First-principles data

According to r²SCAN+D3(BJ), MgAg intermetallic (space group Pm-3m) has a density of states within about 0.2 eV of the Fermi level of 0.259 states/eV per atom and a mean Fermi velocity of 13.41 10⁵ m/s. According to GGA-PBE, L12 Fe3Pd has a density of states within about 0.2 eV of the Fermi level of 1.137 states/eV per atom, a mean Fermi velocity of 3.057 10⁵ m/s, a spin polarisation near the Fermi level of -73.20 % and a largest spin moment on one atom of 2.805 μB. At the GGA-PBEsol level, MnFe2Ni3 intermetallic (space group P2/m) shows a density of states within about 0.2 eV of the Fermi level of 1.008 states/eV per atom, a spin polarisation near the Fermi level of 20.65 % and a largest spin moment on one atom of 2.458 μB. In the lab, MnAlGe (P4/nmm) shows an ordered moment of 1.7 μB (Cu2Sb type, for Mn, M(I) site). According to GGA-PBE, Cu2Sb-type MnAlGe (space group P4/nmm) has a density of states within about 0.2 eV of the Fermi level of 0.504 states/eV per atom, a spin polarisation near the Fermi level of -39.92 % and a largest spin moment on one atom of 1.793 μB. According to GGA-PBE, a (110)-oriented slab of Mo (thickness ~9 Å, W replacing the outermost Mo atoms) has a density of states within about 0.2 eV of the Fermi level of 0.710 states/eV per atom. According to DFT-LDA, the Ti3CN2 (100) surface (space group C2/m) (4.5 Å thick film) has a density of states within about 0.2 eV of the Fermi level of 0.465 states/eV per atom. According to rev-vdW-DF2, Ta2Nb2BC (space group P-3m1) has a density of states within about 0.2 eV of the Fermi level of 0.621 states/eV per atom. According to r²SCAN, the (100) surface of FeNi2 intermetallic (space group I4/mmm) (6.3 Å thick film) has a density of states within about 0.2 eV of the Fermi level of 0.789 states/eV per atom, a spin polarisation near the Fermi level of -64.46 % and a largest spin moment on one atom of 3.190 μB. According to GGA-PBEsol, the (010) surface of Li2Ga intermetallic (space group Cmcm) (18.7 Å thick film) has a density of states within about 0.2 eV of the Fermi level of 0.354 states/eV per atom. At the DFT-LDA level, the (001) surface of Nb3Au2 intermetallic (space group I4/mmm) (22.7 Å thick film) shows a density of states within about 0.2 eV of the Fermi level of 0.775 states/eV per atom. At the GGA-PBEsol level, the (110) surface of Ga2Cu intermetallic (space group Fm-3m) (4.1 Å thick film) shows a density of states within about 0.2 eV of the Fermi level of 0.393 states/eV per atom. At the r²SCAN level, the (110) surface of TiNbRuAl2 intermetallic (space group I4mm) (6.5 Å thick film) shows a density of states within about 0.2 eV of the Fermi level of 0.538 states/eV per atom. At the r²SCAN level, the CsCl-type YCu (110) surface (12.1 Å thick film) shows a density of states within about 0.2 eV of the Fermi level of 0.665 states/eV per atom. At the PBE+D3(BJ) level, a sheet of Zr2Se3Te (space group Cm) (2 layers) (remark: doubtful) shows a density of states within about 0.2 eV of the Fermi level of 0.140 states/eV per atom. At the DFT-LDA level, the (001) surface of FeB-type TiSi (space group Pnma) (9.9 Å film) shows a density of states within about 0.2 eV of the Fermi level of 0.838 states/eV per atom. According to GGA-PBEsol, the (100) surface of PtBi2 intermetallic (space group I4/mmm) (10.2 Å thick film) has a density of states within about 0.2 eV of the Fermi level of 0.270 states/eV per atom. According to GGA-PBE, the (10-10) surface of hafnium zirconium tantalum nitride (Hf2ZrTa3N6) (space group P-62m) (9.2 Å thick film) has a density of states within about 0.2 eV of the Fermi level of 0.492 states/eV per atom. At the DFT-LDA level, a two-dimensional crystal of MoSeTe (space group Pnma) (3L) (remark: doubtful) shows a density of states within about 0.2 eV of the Fermi level of 0.230 states/eV per atom. At the r²SCAN level, the Ta2WCN2 (010) surface (space group Amm2) (13.2 Å thick film) shows a density of states within about 0.2 eV of the Fermi level of 0.316 states/eV per atom. According to GGA-PBEsol, a (110) film of PtNi2 (about 8 Å thick ({100} on the underlying cubic axes), with Fe for the outermost Pt) has a density of states within about 0.2 eV of the Fermi level of 1.157 states/eV per atom, a spin polarisation near the Fermi level of -64.02 % and a largest spin moment on one atom of 3.079 μB. According to GGA-PBEsol, the (100) surface of tungsten rhenium cobalt phosphide (WReCo2P2) (space group Pmn21) (5.7 Å thick film) (remark: doubtful: the average over energy may be far from the value at the Fermi level itself, and can even change the other way) has a density of states within about 0.2 eV of the Fermi level of 0.911 states/eV per atom. At the WC level, a (001)-oriented slab of AuCu5 intermetallic (parent-cubic {111} orientation, thickness of about 13 Å, with replacement of the outermost copper by nickel) shows a density of states within about 0.2 eV of the Fermi level of 1.010 states/eV per atom, a spin polarisation near the Fermi level of -63.03 % and a largest spin moment on one atom of 0.601 μB. At the r²SCAN level, the (010) surface of nickel antimonide (NiSb2) (space group Pnnm) (6.3 Å thick film) shows a density of states within about 0.2 eV of the Fermi level of 0.821 states/eV per atom. According to GGA-PBEsol, the (010) surface of tantalum niobium nitride (TaNb2N3) (space group Cm) (4.4 Å thick film) has a density of states within about 0.2 eV of the Fermi level of 0.897 states/eV per atom. At the DFT-LDA level, the (110) surface of Cr2In intermetallic (space group I4/mmm) (4.3 Å thick film) shows a density of states within about 0.2 eV of the Fermi level of 0.984 states/eV per atom. At the GGA-PBEsol level, the (100) surface of AgCoAl (space group I4mm) (5.8 Å film) shows a density of states within about 0.2 eV of the Fermi level of 1.114 states/eV per atom. At the GGA-PBEsol level, the (11-20) surface of zirconium tantalum carbide (ZrTaC2) (space group R-3m) (6.4 Å thick film) shows a density of states within about 0.2 eV of the Fermi level of 0.443 states/eV per atom. According to GGA-PBE, the rock salt TiN (001) surface (space group Fm-3m) (8.4 Å thick film) has a density of states within about 0.2 eV of the Fermi level of 0.555 states/eV per atom. At the r²SCAN level, vanadium molybdenum nitride (VMoN2) (space group P-3m1) shows a density of states within about 0.2 eV of the Fermi level of 0.463 states/eV per atom and a mean Fermi velocity of 4.975 10⁵ m/s. According to r²SCAN, the (110) surface of gamma-TiAl (space group P4/mmm) (12.0 Å film) has a density of states within about 0.2 eV of the Fermi level of 0.851 states/eV per atom. At the PW91 level, the ThSi2-type BaGe2 (110) surface (5.0 Å thick film) shows a density of states within about 0.2 eV of the Fermi level of 0.270 states/eV per atom. At the GGA-PBE level, the (100) surface of copper thallium telluride (Cu2TlTe2) (space group I4/mmm) (7.8 Å thick film) shows a density of states within about 0.2 eV of the Fermi level of 0.513 states/eV per atom.